Simulation summary

amorphous TeO2, reaction Te-O + H2O → Te-OH + H-O of one molecule with one Te-O bond, at one 2.02 Å bond picked as typical, with the attacked Te bonded to 4 O, and the leaving O to 2 Te at an angle of 119° to the bond, at the transition state / r2SCAN+rVV10 (remark: a learned potential made the glass; the attacked bond doesn't fully break) / Bader effective charge of the Te being attacked 2.36 e / net Bader charge on the departing O -1.24 e / QTAIM charge of the molecule's O atom -1.30 e / atoms-in-molecules (AIM) net charge of the transferred hydrogen 0.63 e